DFT results

Formula; Symmetry; System; Functional; Static dielectric constant; expt.
Zr3GeO8; I-42m; +0.75% shear strain between [001] and [110]; r2SCAN; 23.0; -
CdZnSSe; P-4m2; -; r2SCAN; 9.5; -
yttrium aluminum oxide (YAlO3); Pnma; -1.6% biaxial strain in the (001) plane; PBEsol; 16.8; unstrained YAlO3 (orthorhombic, Pnma): static permittivity = 16 (at 1 MHz)
barium magnesium phosphide (Ba2MgP2); Cmc21; -; r2SCAN+D4; 15.8; -